First-principles data

- cubic cesium potassium sulfide (CsKS) (F-43m, #216): HSE a 7.850 Å, density ρ 2.802 g cm⁻³, avg. NN distance r<sub>NN</sub> 3.399 Å
- monoclinic intermetallic ZrNb<sub>3</sub>Pd<sub>4</sub>Ga<sub>4</sub> (Cm, #8): r²SCAN average bond length from Nb to its 12 closest atoms 2.879 Å, average bond length from Zr to its 12 closest atoms 2.889 Å
- rhombohedral Al<sub>2</sub>As<sub>4</sub>B<sub>3</sub>Sb (R3m, #160): HSE (remark: doubtful) m<sub>e</sub>* 0.23 mₑ
- orthorhombic intermetallic IrRh<sub>2</sub> (Immm, #71): r²SCAN a 2.697 Å, unit-cell edge length b 3.816 Å, lattice parameter c 8.080 Å, density ρ 15.89 g cm⁻³, avg. NN distance r<sub>NN</sub> 2.673 Å
- tetragonal potassium lithium zinc telluride (KLiZnTe<sub>2</sub>) (I-4m2, #119): N12-SX V/N 28.4 Å³/atom
- monoclinic H<sub>4</sub>S<sub>2</sub>Sc<sub>4</sub>SeTe (C2/m, #12): GGA-PBEsol (remark: doubtful) low-frequency dielectric constant 22.4
- delafossite CuGaO2 (R-3m): BEEF-vdW lowest optical-branch frequency at the BZ center (negative for an imaginary mode) 125.9 1/cm
- monoclinic yttrium indium scandium oxide (YIn<sub>2</sub>Sc<sub>3</sub>O<sub>6</sub>) (C2/m, #12): HISS computed band gap E<sub>g</sub> 0.00 eV
- cubic ordered Mg<sub>0.75</sub>Hg<sub>0.25</sub>S (P-43m, #215), external pressure of 1 GPa: HSE computed band gap E<sub>g</sub> 3.05 eV
- BaAu2Ga2 (I4/mmm): r²SCAN average DOS within approximately ±0.2 eV of the Fermi level 0.532 states/eV per atom, polarization-averaged intraband plasma energy 5.381 eV, ħω_p,ab 5.998 eV, c-axis Drude plasma frequency 3.864 eV, direction-averaged ρλ 12.37 10⁻¹⁶ Ω m², basal-plane ρλ 10.09 10⁻¹⁶ Ω m²
- trigonal C<sub>3</sub>Mo<sub>4</sub>N<sub>3</sub>Ta<sub>2</sub> (P3m1, #156): DFT-LDA average DOS within approximately ±0.4 eV of the Fermi level 0.387 states/eV per atom
- orthorhombic Al<sub>2</sub>As<sub>3</sub>BiIn<sub>2</sub> (Amm2, #38): PET-OMAD-S (machine-learned potential) bulk modulus 52 GPa
- rhombohedral MgPb<sub>3</sub>Se<sub>2</sub>Te<sub>2</sub> (R3m, #160), -1% (10-10) biaxial strain: DSH+SOC computed smallest direct gap 0.398 eV
- SrScZn4 (Pmmm): SOGGA11 V/N 22.7 Å³/atom
- monoclinic magnesium silver indium telluride (MgAgInTe<sub>3</sub>) (Cm, #8): HSE density ρ 5.108 g cm⁻³, avg. NN distance r<sub>NN</sub> 2.783 Å, a 15.18 Å, unit-cell edge length b 4.582 Å, lattice parameter c 6.511 Å, β (conventional cell) 115.3 °
- cubic intermetallic VMn<sub>3</sub> (Pm-3m, #221): SevenNet-0 (machine-learned potential) lowest optical-branch frequency at the BZ center (negative for an imaginary mode) 153.7 1/cm
- cubic sodium niobium selenide (Na<sub>3</sub>NbSe<sub>4</sub>) (I-43m, #217): r²SCAN-L m<sub>e</sub>* 1.02 mₑ
- rhombohedral calcium indium titanium oxide (CaIn<sub>2</sub>TiO<sub>6</sub>) (R3, #146): r²SCAN+D3(BJ) average electronic part of the relative permittivity 4.549, static refractive index n(0) averaged over directions 2.133, optical anisotropy Δn (n<sub>e</sub> − n<sub>o</sub>) -0.079
- AuAgIn2O4 (P-6m2), at 4 GPa: PET-OMat-S (machine-learned potential) lowest optical-branch frequency at the BZ center (negative for an imaginary mode) 21.34 1/cm
- monoclinic lithium thorium tin selenide (Li<sub>2</sub>ThSnSe<sub>4</sub>) (P2/m, #10), -2% (001) biaxial strain: GGA-PBEsol lowest optical-branch frequency at the BZ center (negative for an imaginary mode) 36.42 1/cm
- orthorhombic HRhS<sub>2</sub> (Pmn2<sub>1</sub>, #31): rVV10 lowest optical-branch frequency at the BZ center (negative for an imaginary mode) 95.18 1/cm
- Sc3SiC (Pm-3m): r²SCAN V/N 17.3 Å³/atom
- Al5P2As3 (I-4m2): GFN1-xTB (tight binding) G<sub>VRH</sub> 31.72 GPa, Hill Young's modulus E<sub>H</sub> 82.46 GPa, C11 118.8 GPa, C12 31.72 GPa, C13 55.09 GPa, C33 96.17 GPa
- orthorhombic intermetallic ScW<sub>5</sub> (Cmmm, #65): GGA-PBEsol lowest optical-branch frequency at the BZ center (negative for an imaginary mode) 142.6 1/cm